At the r2SCAN+rVV10 shifted to the HSE06 gap level, cotunnite-type BaBrCl shows a zero-frequency electronic refractive index of 1.84, an electronic part of the relative permittivity (ε$_{el}$) of 3.38, a refractive index n (λ = 589 nm) of 1.87, a zero-frequency electronic birefringence Δn(0) of 0.007, a birefringence Δn at 589 nm of 0.008 and a ν$_d$ of 39.

At the r2SCAN+rVV10 level, CsInS$_2$ (space group C2/c) shows a b-axis hole mass m$_h$,b of 1.2 m₀ and a hole eff. mass (a direction) of 1.2 m₀.

According to DFT (r2SCAN), Hf4NiPt (space group I422) has a bulk modulus B$_0$ of 151 GPa.

According to DFT (r2SCAN), Hf3NiAl2C (space group Fd-3m) has an ε″ (interband, 0.5 eV) of 37, an ε″ (interband, 0.75 eV) of 47, an ε″ (interband, 1 eV) of 35, an ε″ (interband, 1.25 eV) of 28, an ε″ (interband, 1.5 eV) of 32 and an ε″ (interband, 2 eV) of 18.